First-principles data

r2SCAN-D4//rev-vdW-DF2 predicts that solid Ca(C5Me5)2(C4H10O) (C4H10O has SMILES CCOCC) (molecular crystal, space group P212121, 4 formula units per primitive cell, hypothetical packing copied from the Sr analogue, an ordered model of a disordered crystal) (remark: the same calculation in rev-vdW-DF2 missed its lab check on differences between like compounds) has a sublimation energy at 0 K without ZPE of 127.5 kJ/mol, an enthalpy of sublimation at 298 K, estimated as the static sublimation energy minus 2RT of 122.5 kJ/mol and a D4 dispersion correction to the static sublimation energy of 81.2 kJ/mol.
r2SCAN-D4//rev-vdW-DF2 predicts that solid Dy(C5Me5)2(allyl) (molecular crystal, space group I-4, 4 formula units per primitive cell) (remark: the same calculation in rev-vdW-DF2 missed its lab check on differences between like compounds) has a sublimation energy at 0 K without ZPE of 114.0 kJ/mol, an enthalpy of sublimation at 298 K, estimated as the static sublimation energy minus 2RT of 109.1 kJ/mol and a D4 dispersion correction to the static sublimation energy of 76.3 kJ/mol.
r2SCAN-D4//rev-vdW-DF2 gives solid Dy(thd)3(bipy) (molecular crystal, space group P-1, 2 formula units per primitive cell) (remark: the same calculation in rev-vdW-DF2 missed its lab check on differences between like compounds) a sublimation energy at 0 K without ZPE of 181.8 kJ/mol, a Δ_subH at 298 K of 177.5 kJ/mol and a D4 dispersion correction to the static sublimation energy of 138.1 kJ/mol.
rev-vdW-DF2 gives solid Mn(C17H29)(C13H23) (C17H29 has SMILES CC(C)(C)c1cc(C(C)(C)C)[c-](C(C)(C)C)c1, C13H23 has SMILES C=C(C=C([CH2-])C(C)(C)C)C(C)(C)C) (molecular crystal, space group P21/c, 4 formula units per primitive cell) (remark: this method missed its lab check on differences between like compounds; this functional's sublimation energies depend on the pseudopotentials) a sublimation energy at 0 K without ZPE of 155.3 kJ/mol, an enthalpy of sublimation at 298 K, estimated as the static sublimation energy minus 2RT of 150.3 kJ/mol, a static sublimation energy without molecular relaxation of 162.2 kJ/mol and a molecular relaxation energy (gas-phase minimum minus isolated molecule at its crystal geometry) of -6.9 kJ/mol.
PBE0-D4//rev-vdW-DF2 predicts that the sublimation 1/2 Sr2(C9H19N4)4(s) → SrC18H38N8(g) (C9H19N4 has SMILES CC(=CC(C)=NN(C)C)[N-]N(C)C) (molecular crystal, space group P21/c, 2 formula units per primitive cell) (remark: the same calculation in rev-vdW-DF2 missed its lab check on differences between like compounds) has a sublimation energy at 0 K without ZPE of 141.7 kJ/mol and an enthalpy of sublimation at 298 K, estimated as the static sublimation energy minus 2RT of 136.8 kJ/mol.
rev-vdW-DF2 predicts that the sublimation of 2 mol of solid BiF5 to 1 mol of gaseous Bi2F10 (chain structure, space group I4/m, 1 formula unit per primitive cell) (remark: this method missed its lab check on differences between like compounds; the crystal's bond lengths may be wrong, to judge by measurements; this functional's sublimation energies depend on the pseudopotentials) has a sublimation energy at 0 K without ZPE of 85.3 kJ/mol and a Δ_subH at 298 K of 80.6 kJ/mol.
rev-vdW-DF2 predicts that the sublimation Fe2(C9H20N3)2(hmds)2(s) → Fe2(C9H20N3)2(hmds)2(g) (C9H20N3 has SMILES CCN(CC)C(=[N-])N(CC)CC) (molecular crystal, space group P-1, 2 formula units per primitive cell) (remark: this method missed its lab check on differences between like compounds; the crystal's bond lengths may be wrong, to judge by measurements; this functional's sublimation energies depend on the pseudopotentials) has a sublimation energy at 0 K without ZPE of 191.8 kJ/mol, an enthalpy of sublimation at 298 K, estimated as the static sublimation energy minus 2RT of 186.8 kJ/mol, a static sublimation energy without molecular relaxation of 199.5 kJ/mol and a molecular relaxation energy (gas-phase minimum minus isolated molecule at its crystal geometry) of -7.7 kJ/mol.
r2SCAN+rVV10//rev-vdW-DF2 gives solid Zn(C11H11N2)2 (C11H11N2 has SMILES Cc1cc(C)c(-c2ccccn2)[n-]1) (molecular crystal, space group P-1, 4 formula units per primitive cell) (remark: the same calculation in rev-vdW-DF2 missed its lab check on differences between like compounds) a sublimation energy at 0 K without ZPE of 162.5 kJ/mol and an enthalpy of sublimation at 298 K, estimated as the static sublimation energy minus 2RT of 157.6 kJ/mol.
rev-vdW-DF2 gives solid Al(C5H15N2Si)3 (C5H15N2Si has SMILES CN(C)[N-][Si](C)(C)C) (molecular crystal, space group P-1, 4 formula units per primitive cell, hypothetical packing copied from the In analogue) (remark: this method missed its lab check on differences between like compounds; this functional's sublimation energies depend on the pseudopotentials) a sublimation energy at 0 K without ZPE of 132.7 kJ/mol, an enthalpy of sublimation at 298 K, estimated as the static sublimation energy minus 2RT of 127.8 kJ/mol, a static sublimation energy without molecular relaxation of 137.3 kJ/mol and a molecular relaxation energy (gas-phase minimum minus isolated molecule at its crystal geometry) of -4.6 kJ/mol.
r2SCAN+rVV10//rev-vdW-DF2 predicts that solid Er(C2H12B2N)3(thf) (C2H12B2N has SMILES [BH3-][N+]([BH3-])(C)C) (molecular crystal, space group Pca21, 8 formula units per primitive cell, an ordered model of a disordered crystal) (remark: the same calculation in rev-vdW-DF2 missed its lab check on differences between like compounds) has a sublimation energy at 0 K without ZPE of 134.7 kJ/mol and an enthalpy of sublimation at 298 K, estimated as the static sublimation energy minus 2RT of 129.7 kJ/mol.
PBE0-D4//rev-vdW-DF2 predicts that the sublimation 1/2 Al2(C11H21N3Si2)2(Me)2(s) → AlC12H24N3Si2(g) (C11H21N3Si2 has SMILES C[Si](C)(C)N=c1cccc([N-][Si](C)(C)C)[n-]1) (molecular crystal, space group P21/c, 4 formula units per primitive cell) (remark: the same calculation in rev-vdW-DF2 missed its lab check on differences between like compounds) has a sublimation energy at 0 K without ZPE of 337.4 kJ/mol and an enthalpy of sublimation at 298 K, estimated as the static sublimation energy minus 2RT of 332.4 kJ/mol.
r2SCAN+rVV10//rev-vdW-DF2 gives solid Hf(C6H6NO)2(OiPr)2 (C6H6NO has SMILES Cc1cccc([O-])n1) (molecular crystal, space group P21/c, 8 formula units per primitive cell, hypothetical packing copied from the Ti analogue) (remark: the same calculation in rev-vdW-DF2 missed its lab check on differences between like compounds) a sublimation energy at 0 K without ZPE of 139.7 kJ/mol and an enthalpy of sublimation at 298 K, estimated as the static sublimation energy minus 2RT of 134.8 kJ/mol.
r2SCAN-D4//rev-vdW-DF2 gives solid Fe(C9H11O)(C5H5) (C9H11O has SMILES CCCC([O-])=C1C=CC=C1) (molecular crystal, space group P212121, 4 formula units per primitive cell) (remark: the same calculation in rev-vdW-DF2 missed its lab check on differences between like compounds) a sublimation energy at 0 K without ZPE of 104.2 kJ/mol, a Δ_subH at 298 K of 99.0 kJ/mol and a D4 dispersion correction to the static sublimation energy of 61.2 kJ/mol.
PBE0-D4//rev-vdW-DF2 gives the sublimation Li2(C11H25N2Si)2(s) → Li2(C11H25N2Si)2(g) (C11H25N2Si has SMILES CC(C)[N-][Si](C)(C)CN1CCCCC1) (molecular crystal, space group C2/c, 2 formula units per primitive cell) (remark: the same calculation in rev-vdW-DF2 missed its lab check on differences between like compounds) a sublimation energy at 0 K without ZPE of 126.7 kJ/mol, an enthalpy of sublimation at 298 K, estimated as the static sublimation energy minus 2RT of 121.7 kJ/mol and a D4 dispersion correction to the static sublimation energy of 153.2 kJ/mol.
PBE0-D4//rev-vdW-DF2 predicts that the sublimation 1/3 Au3(C5HF6N2)3(s) → AuC5F6HN2(g) (C5HF6N2 has SMILES FC(F)(F)c1cc(C(F)(F)F)[n-]n1) (molecular crystal, space group P-1, 2 formula units per primitive cell) (remark: the same calculation in rev-vdW-DF2 missed its lab check on differences between like compounds) has a sublimation energy at 0 K without ZPE of 313.9 kJ/mol and an enthalpy of sublimation at 298 K, estimated as the static sublimation energy minus 2RT of 308.9 kJ/mol.
r2SCAN+rVV10//rev-vdW-DF2 predicts that the sublimation 1/2 Ga2(C7H16NO)2(tBu)4(s) → GaC15H34NO(g) (C7H16NO has SMILES CC(C)(C)NCCC[O-]) (molecular crystal, space group C2/c, 4 formula units per primitive cell, an ordered model of a disordered crystal) (remark: the same calculation in rev-vdW-DF2 missed its lab check on differences between like compounds) has a sublimation energy at 0 K without ZPE of 128.2 kJ/mol and an enthalpy of sublimation at 298 K, estimated as the static sublimation energy minus 2RT of 123.2 kJ/mol.